Calculated properties

| Crystal | System | Functional | Remark | ½(σ_11 + σ_22) in the film plane (positive when tensile) [GPa] |
|---|---|---|---|---|
| perovskite-phase SrTiO3 with Ca occupying 4 of the Sr sites in 8 formula units | single SQS, (111) film under 0% biaxial strain, space group P1 | PBEsol | not checked against measurements | 0.3 |